Experiment gives TaC (Fm-3m) a formation enthalpy of -143.6 kJ/mol (298 K). We ran DFT (r2SCAN) on cubic TaC and found that its ΔE_f is -0.74 eV per atom.

We ran PW91 on ordered Mg0.5Zn0.5O [R-3m, no. 166] (remark: doubtful: it includes the strain energy of another functional's geometry) and found that its ΔE_f is -2.04 eV per atom.

We ran DFT-PBEsol on ordered Hf0.75Zr0.25C [Pm-3m, no. 221] and found that its ΔE_f is -1.01 eV per atom.

When ordered Ti0.5Zr0.5C [I4_1/amd, no. 141] is calculated with PET-MAD-S 1.6 (machine-learned potential), the ΔE_f is -0.97 eV per atom.